Computed values

* La2Ga3 (Cmce): r2SCAN imaginary part of the interband dielectric function at 3 eV 13, imaginary part of the interband dielectric function at 5 eV 8.8
* PrCuSn (P6₃/mmc, #194): r2SCAN imaginary part of the interband dielectric function at 3 eV 11, imaginary part of the interband dielectric function at 5 eV 9.7